1. K2TiF6 in P-3m1: r²SCAN formation energy -3.53 eV/atom
2. AlIn2As3 in No. 119, (100)-oriented surface, 4.2 Å thin film: PBEsol electron affinity 3.69 eV
3. AlGa4As5 in No. 160, (11-20)-oriented surface, 8.1 Å thin film: PBE mean distance to the nearest neighbour 2.469 Å, distance between the film's outermost nuclei 6.635 Å, shortest distance between two atoms 2.448 Å
4. NiPt in R-3m, (11-20) surface, 5.3 Å film: LDA work function 5.41 eV
5. LaCu2In in Fm-3m, (110) surface, 7.2 Å film: PBE+D4 density of states within about 0.2 eV of the Fermi level 0.641 states/eV per atom
6. Al7AsSb6 in No. 160: PET-OMAD-S (machine-learned potential) formation energy -0.15 eV/atom
7. AlScO3 in No. 161: PBE0 calculated band gap 7.46 eV
8. hcp Ti, neutral interstitial hydrogen atom (H_i), supercell size: 36 atoms, reference: pure elements: PBEsol formation energy -0.58 eV
9. Hg3CdSe4 in No. 215: PBEsol (remark: doubtful: it includes the strain energy of another functional's geometry) energy of mixing from HgSe and CdSe in the F-43m structure 3.310 meV/atom
10. MgScGaO4 in R3m: PBE volume 11.6 Å³/atom
11. CrKAs2S7 in No. 5: PBEsol lattice constant a 8.861 Å, lattice constant b 9.795 Å, lattice constant c 6.339 Å
12. Al2PAs in No. 31: PBEsol elastic Debye temperature 443.0 K
13. PbMg2 in No. 225, (111)-oriented surface, 8.0 Å thin film: PBE electron affinity 3.41 eV
14. Al4GaP5 in No. 82, substitutional silicon impurity at the phosphorus site (Si_P) (next to 4 Al), substituted fraction x = 1/15: r²SCAN (remark: doubtful: it includes the strain energy of another functional's geometry) substitution energy 3.09 eV
15. InGaAlSb3 in Imm2, (010) surface, 8.9 Å film: LDA (remark: doubtful: it includes the strain energy of another functional's geometry) surface energy 0.63 J/m2
16. ZnSiCl6, sheet: r²SCAN lattice constant a 6.013 Å, mean distance to the nearest neighbour 2.252 Å, height between the outermost atoms 2.607 Å, mean distance from Si to its 6 nearest neighbours 2.224 Å
17. InGaO2 in R3m, sheet, 2 layers: PBE+D3(BJ) (remark: doubtful) ionization energy 5.72 eV
18. LiAgCl2 in No. 166: HSE03 calculated band gap 3.82 eV
19. Hf5C2N3 in No. 12: PBEsol density of states within about 0.4 eV of the Fermi level 0.221 states/eV per atom
20. TiZrBa2O6 in No. 225: PBEsol formation energy -3.31 eV/atom
21. ScNi2 in Fd-3m, Lu substituting for Sc, 1 in 8: r²SCAN (remark: doubtful: it includes the strain energy of another functional's geometry) substitution energy 0.11 eV
22. InAlGa2S6 in No. 146: PBEsol formation energy -0.70 eV/atom
23. Ga5In3Te2Se2S4 in No. 156: r2SCAN+D3(BJ)-ATM calculated band gap 0.00 eV
24. Nb2TiC3 in No. 71: SevenNet-0 (machine-learned potential) shear modulus (Hill average) 131.3 GPa, Young's modulus (Hill average) 341.4 GPa, highest zone-centre vibration of the computed cell 579.8 cm⁻¹, energy of mixing from TiC and NbC in the Fm-3m structure -26.48 meV/atom, Poisson's ratio (Hill average) 0.300, longitudinal speed of sound in a polycrystal 8.242 km/s
25. wurtzite MgTe in No. 186, (11-20)-oriented surface, 20.5 Å thin film: LDA electron affinity 3.63 eV
26. AlN, (10-10)-oriented surface, 8.1 Å thin film: SCAN (remark: doubtful: it includes the strain energy of another functional's geometry) surface energy 2.39 J/m2
27. NiPtGe2 in No. 26, (010)-oriented surface, 18.2 Å thin film: PBE density of states within about 0.2 eV of the Fermi level 0.448 states/eV per atom
28. Sn2GeSe6 in No. 148, freestanding sheet, 1 layer thick: MS2 electron affinity 5.30 eV
29. TaWS2Se2 in No. 187, neutral interstitial lithium atom (Li_i), simulation box of 24 atoms: PBE density of states within about 0.4 eV of the Fermi level 0.333 states/eV per atom
30. WMo in Cmmm, (100) surface, 7.9 Å film: PBE (remark: doubtful: it includes the strain energy of another functional's geometry) surface energy 3.89 J/m2
31. ScTaC2 in R-3m: PBEsol lattice constant a 3.173 Å, lattice constant c 15.79 Å
32. beta-Co, (001)-oriented surface, 14.0 Å thin film: vdW-DF-cx density of states within about 0.2 eV of the Fermi level 1.174 states/eV per atom, spin polarisation near the Fermi level -72.31 %, largest spin moment on one atom 1.798 μB